Task: estimate the r²SCAN+rVV10 result for the (100) surface of SrAg2SiS4 in I222.
Answer: surface energy 0.50 J/m2

Task: estimate the r²SCAN+D4 result for Ta2NbTe6 in Cm, monoclinic.
Answer: net moment 0.00 μB/atom